CoSi2 (Fm-3m), off-center F on Co's site by RPBE (remark: not checked against measurements) => relative formation energy of F (most stable site = 0) under extreme Co-rich conditions, at which a native defect forms at no energy cost 0.23 eV